{"formula": "orthorhombic In3Mg4", "sg": "Immm", "xc": "DFT (PBEsol)", "formation energy [eV per atom]": -0.11}